DFT results

[r2SCAN+rVV10] SrAs(10-10) (P-62m) covered by TiRu(110) (Pm-3m) (remark: this method failed a lab check: work of separation): work of separation = 2.21 J/m²